At the ωB97X-D3(BJ) level, the reactant complex of the gas-phase ligand exchange TiCpCl3 + AlCl3 → TiCl4 + AlCpCl2 (singlet) shows a d(Ti–C) for the bond broken by the reaction of 2.30 Å, a Ti-C MBO (bond broken on reaction) of 2.31, a d(Al–Cl) for the bond broken by the reaction of 2.11 Å, an Al-Cl MBO (bond broken on reaction) of 1.11, a Ti–Cl distance (bond formed in the reaction) of 3.85 Å and a Mayer bond order (MBO) of the Ti–Cl bond created during the reaction of 0.04.